- Zr4Ru2In5(2 0 -1) slab [P2/m]: r²SCAN surface energy 1.3 J/m^2